DFT results

B1 LaSb was studied in revPBE+D3(BJ)-ATM (remark: without LO-TO splitting), where its highest zone-center phonon equals 129 cm⁻¹.